First-principles data

- ZnScRhO4 (zinc scandium rhodium oxide) in #74: r²SCAN shifted to the HSE06 gap na(589 nm) 2.32, refractive index nb at 589 nm 2.27, c-axis refractive index at 589 nm 2.23
- Ta3Zn3N (tantalum zinc nitride) in #227: r2SCAN imaginary part of the interband dielectric function at 0.5 eV 64, imaginary part of the interband dielectric function at 0.75 eV 40, imaginary part of the interband dielectric function at 1 eV 37, imaginary part of the interband dielectric function at 1.25 eV 29, imaginary part of the interband dielectric function at 1.5 eV 27, imaginary part of the interband dielectric function at 2 eV 17
- RaGaAlO4 (radium gallium aluminum oxide) in #150: r2SCAN main component Vzz of the EFG tensor at Ra -28.8 ×10²¹ V/m², EFG asymmetry parameter η at the Ra site 0.00, main component Vzz of the EFG tensor at Ga 1.82 ×10²¹ V/m², EFG asymmetry parameter η at the Ga site 0.00, size of the Ga NMR quadrupolar coupling CQ 7.52 MHz, highest ν_NQR(Ga) 3.76 MHz
- BaCa2(PO4)2 in #148: r²SCAN shifted to the HSE06 gap static refractive index n(0) 1.72, high-frequency dielectric constant 2.95, refractive index at 589 nm 1.73, optical birefringence (λ → ∞) 0.007, birefringence Δn at 589 nm 0.007, Abbe number Vd 73
- WIr2Zn intermetallic in #123: r2SCAN CIELAB lightness L* 82, CIELAB a* (+ red, − green) 0.00, b* 2, chroma C* 2
- Bi3Te (bismuth telluride) in #25: r²SCAN+rVV10 second-order elastic constant C44 0.0 GPa, second-order elastic constant C55 31.4 GPa, second-order elastic constant C66 1.8 GPa
- ErCd3 intermetallic in #63: r2SCAN volume-normalized absorption cross section of a small nanosphere in water (400–700 nm) 19 μm²/μm³, volume-normalized absorption cross section of a small nanosphere in water (700–1350 nm) 5.1 μm²/μm³
- NaMoO2(AsO4) in #29: r2SCAN electron band mass 3.70 m0
- ScHf2Rh3 in P4/mmm: r2SCAN bare conduction-electron plasma energy Ep 5.87 eV, smallest principal value of unscreened ħω_p 5.61 eV, position of the lowest plasmon resonance 11.94 eV, negative of the ratio of the real to the imaginary part of the permittivity at 633 nm 0.34, total solar absorptance of an opaque surface 42 %, visible light transmittance of a 10 nm film 47 %
- Tl2PaTe3O12 in #166: r2SCAN formation energy from the elements -1.54 eV atom⁻¹
- Y2MgIr3Ge4 (yttrium magnesium iridium germanide) in #115, 193Ir nuclear gamma resonance (NGR) spectrum: r2SCAN mean isomer shift δ with respect to metallic iridium 0.40 mm/s
- Sr2HfO4 (strontium hafnium oxide) in #138: r2SCAN mean Bader charge on strontium atoms 1.59 e, mean Bader charge on hafnium atoms 2.66 e, mean Bader charge on oxygen atoms -1.46 e
- Zr5FeSb3 in P63/mcm: r2SCAN average atomic basin volume of zirconium from Bader analysis 16.4 Å^3, average atomic basin volume of iron from Bader analysis 18.4 Å^3, average atomic basin volume of antimony from Bader analysis 29.2 Å^3
- ZnTaNbO6 (zinc tantalum niobium oxide) in #163: r2SCAN energy offset between the first and second valence bands 0.00 eV
- LaCu2In2 intermetallic in #12: r2SCAN second-order elastic constant C46 13.3 GPa
- Ta2V3Ni intermetallic in #166: r2SCAN (remark: metallic, and in good metals electrons carry most of the heat) electronic part of the thermal conductivity at 300 K derived from the electrical resistivity via the W–F law 13 W/(m·K), bulk/shear modulus ratio 2.44, longitudinal sound velocity 5.51 km s⁻¹, transverse elastic wave velocity vt 2.84 km s⁻¹, average elastic wave velocity vm 3.18 km s⁻¹, T_Debye 389 K, κ_min 1.1 W/(m·K)